DFT results

ZnCN$_2$ (110) on InGaAs$_2$ (100) [zincblende (110)] was studied in r²SCAN+rVV10 with HSE06 band edges, where its valence band step from the substrate to the film equals -1.91 eV and its conduction band step from the substrate to the film equals 2.45 eV.
Within r2SCAN, TiSi(111)/Si(001) interface with Ga substituted for Si (0.56×10¹⁴ per cm²) (remark: an idealized interface; this method failed its lab check) is found to have a Schottky barrier height change for electrons relative to the clean interface of 0.01 eV.
BaHfN$_2$ (001) on AgAlS$_2$ (101) was studied in r²SCAN+rVV10 with HSE06 band edges, where its valence band step from the substrate to the film equals 1.76 eV and its conduction band step from the substrate to the film equals 0.71 eV.
a film of Mg on diamond (110) was studied in r2SCAN, where its interfacial energy per unit area (γ$_{int}$) equals 3.68 J/m^2.